Computed values

## Zr(NMe2)4 adsorbed on bare Pd(111), coverage 0.95 per nm², intact
vdW-DF2 results
shortest interfacial Zr-Pd bond, adsorbate Zr to substrate Pd: 2.91 Å